ScPtAs [F-43m] by hybrid DFT (HSE06) -> theoretical smallest direct gap 0.151 eV
Cs3Au2Br [Immm], at 2 GPa by hybrid DFT (HSE06) -> lowest zone-center optical phonon frequency (negative if imaginary) 19.73 cm⁻¹
Mg3SSe2 [Immm], -2% biaxial strain in the (001) plane by DFT-PBEsol -> lowest zone-center optical phonon frequency (negative if imaginary) 106.9 cm⁻¹, direction-averaged lattice contribution to the thermal conductivity at room temperature 8.593 W/m-K, orientation-averaged phonon thermal conductivity at room temperature for isotopically pure material 8.794 W/m-K
AuPd2Zn [I4/mmm, #139] by PET-OMAD-S (machine-learned potential) (remark: without LO-TO splitting) -> ω_max(Γ) 199 cm⁻¹
Co4Ir2Ni3 [C2/m, #12] by DFT (r2SCAN) -> cell volume per atom 12 A^3/atom
brookite TiO2 [Pbca, #61], -0.8% [001] uniaxial strain by DFT-PBEsol (remark: without LO-TO splitting) -> ω_max(Γ) 849 cm⁻¹; vs measured: unstrained TiO2 (rutile, P42/mnm): highest zone-centre phonon = 826 cm⁻¹ (Raman-active B2g mode)
Hf3TaCN3 [Immm] by DFT (r2SCAN) -> theoretical density 13.89 g/cc, mean NN distance 2.238 Å, length of lattice vector a 4.494 Å, b-axis lattice constant 4.526 Å, lattice parameter c 9.059 Å, ⟨d⟩ from the Ta site to its 6 NNs 2.265 Å
Pt2Cu3 [R-3m, #166], biaxial ε_∥ = +1.2%, (0001) plane by r2SCAN+D3(BJ) -> density of electronic states g(E) within roughly 0.2 eV on either side of the Fermi level 0.363 states/eV per atom, E_strained − E_unstrained 4.298 meV/atom, mean biaxial stress (tension positive) 4.257 GPa
ordered InSe0.75S0.25 [R3m, #160] by rVV10 -> shear modulus (VRH average) 14.47 GPa, polycrystalline Young's modulus (Hill) 37.22 GPa, stiffness matrix element C11 63.07 GPa, stiffness matrix element C12 21.15 GPa, stiffness matrix element C13 15.71 GPa, stiffness matrix element C33 38.41 GPa
TiCoAl [I4mm, #107] by EAM (force field) (remark: doubtful: it relaxed to a cell whose proportions differ from the given one's by over 8%) -> bulk elastic modulus 105 GPa
Cs2NaZnF6 [Fm-3m], at 8 GPa by r2SCAN+D3(BJ) -> cell volume per atom 14 A^3/atom
RhScBr6 [C2, #5] by r2SCAN+D3(BJ) -> cell volume per atom 28 A^3/atom